reaction Ru(EtCp)(dmpd)* + O* → Ru(cyclo[C(CH2CH3)CCHCHCH])(dmpd)* + OH* on Ru(10-15) precovered with 5.9 O per nm², 1.69 nm² cell, dmpd: 2,4-dimethylpentadienyl / harmonic transition-state theory on RPBE//rev-vdW-DF2 (remark: the layer rearranges into a higher form than its reference, and a lower one may exist; the barrier may be far too high, as the path may not begin at the reactant's lowest pose; the search may have missed a lower arrangement of the layer; may be too fast, as any rise to the separated fragments isn't counted) / log10 of the forward rate constant in s⁻¹ (200 °C, per site at unit coverages) -11.3 / log10 of the forward rate constant in s⁻¹ (300 °C, per site at unit coverages) -7.1 / log10 of the forward rate constant in s⁻¹ (400 °C, per site at unit coverages) -4.2
reaction MoH2(EtCp)2* → MoH2(cyclo[C(CH2CH2)CHCHCHCH])(EtCp)* + H* on Mo(110) precovered with 9.1 H per nm², supercell area of 1.75 nm² / harmonic transition-state theory on r2SCAN+rVV10//rev-vdW-DF2 (remark: the same calculation in rev-vdW-DF2 missed its lab check on clean surfaces' barriers; an adsorbate's ring lies on the surface, and has nearly left its metal; may be too fast, as any rise to the separated fragments isn't counted) / log10 of the forward rate constant in s⁻¹ (200 °C) 3.2 / log10 of the forward rate constant in s⁻¹ (300 °C) 4.7 / log10 of the forward rate constant in s⁻¹ (400 °C) 5.8
reaction Rh(EtCp)(chd)* → Rh(chd)* + (EtCp)* on Rh(211) precovered with 7.3 CO per nm², 1.78 nm² cell, chd: 1,3-cyclohexadiene / harmonic transition-state theory on optB88-vdW//rev-vdW-DF2 (remark: the same calculation in rev-vdW-DF2 missed its lab check on clean surfaces' barriers; the barrier may be far too high, as the path may not begin at the reactant's lowest pose; a lower path may have been missed; may be too fast, as any rise to the separated fragments isn't counted) / log10 of the forward rate constant in s⁻¹ (200 °C) -7.7 / log10 of the forward rate constant in s⁻¹ (300 °C) -4.3 / log10 of the forward rate constant in s⁻¹ (400 °C) -1.9 / log10 of the reaction probability per collision from the gas (300 °C, if the layer doesn't block it) 0.0
reaction Ir(CH2CH)(acac)* → Ir(acac)* + CH2CH* on Ir(100), acac: acetylacetonate / harmonic transition-state theory on optB88-vdW//rev-vdW-DF2 (remark: the same calculation in rev-vdW-DF2 missed its lab check on barriers) / log10 of the forward rate constant in s⁻¹ (200 °C) 7.3 / log10 of the forward rate constant in s⁻¹ (300 °C) 8.6 / log10 of the forward rate constant in s⁻¹ (400 °C) 9.4 / log10 of the backward rate constant in s⁻¹ (300 °C, per site at unit coverages) 5.8
reaction ZrHCp2Cl* + H* → ZrCp2Cl* + H2* on Al-terminated D023-ZrAl3(110) / harmonic transition-state theory on RPBE//rev-vdW-DF2 / log10 of the forward rate constant in s⁻¹ (200 °C, per site at unit coverages) 0.9 / log10 of the forward rate constant in s⁻¹ (300 °C, per site at unit coverages) 3.1 / log10 of the forward rate constant in s⁻¹ (400 °C, per site at unit coverages) 4.6 / log10 of the backward rate constant in s⁻¹ (300 °C, per site at unit coverages) 4.5